Simulation summary

crystal & space group & method & remark & mixing energy relative to Li$_2$MgSnS$_4$ and Li$_2$MgSnSe$_4$ in the Pc structure [meV atom⁻¹] \\
\hline
monoclinic Li$_2$MgSnSe$_2$S$_2$ & Pc & LDA & doubtful: it includes the strain energy of another functional's geometry & -1.393 \\